Simulation summary

Compound  Space group  Case  Theory  Result
Al$_7$AuLa$_2$  No. 99  -  hybrid DFT (HSE06)  calculated E$_g$ 0.00 eV
beta-tin  -  +2.4% isotropic strain within the (100) plane  DFT-PBEsol  electronic DOS in a window of about ±0.2 eV centered on the Fermi energy 0.474 states/eV per atom; ⟨v$_F$⟩ 12.79 10⁵ m/s; ħω_p (directional average) 9.311 eV; direction-averaged ρλ 7.976 10⁻¹⁶ Ω m²; elastic strain energy 1.977 meV atom⁻¹; average in-plane normal stress (+ tensile, − compressive) 0.629 GPa
lanthanum fluorosulfide  No. 166  -  PBEsol+D3(BJ)  ΔE$_f$ -3.08 eV/atom
Al$_5$In$_2$As$_4$Sb$_3$  No. 160  -  DFT (LDA)  ΔE$_f$ -0.27 eV/atom
Bi$_2$ZnCaBa  No. 36  -  PET-OMat-S (machine-learned potential)  minimum optical phonon frequency ω$_{min}$ at the Γ point (imaginary modes negative) 40.00 cm-1; directionally averaged lattice thermal conductivity κ$_L$ at 300 K 1.115 W/m-K; isotropic average of the lattice thermal conductivity tensor at 300 K in the absence of isotopic disorder 1.121 W/m-K
ZrNbP  I4/mmm  -  PET-OMat-S (machine-learned potential)  minimum optical phonon frequency ω$_{min}$ at the Γ point (imaginary modes negative) 127.4 cm-1
FeMoWNb  No. 44  -  DFT-PBEsol  total magnetic moment per atom 0.25 Bohr magnetons per atom
Ni$_2$LaMgSi$_2$  No. 164  -  LAK  electronic DOS in a window of about ±0.2 eV centered on the Fermi energy 0.598 states/eV per atom